{"compound": "[HfF₂(OH)₂(H₂O)₂] species in an aqueous medium", "system": "distorted octahedral, singlet", "method": "ωB97M-V/SMD//B3LYP-D4 with no outer waters", "Wiberg bond order from Hf to F": 0.62, "Wiberg bond order from Hf to hydroxide": 0.87, "Wiberg bond order from Hf to water": 0.30}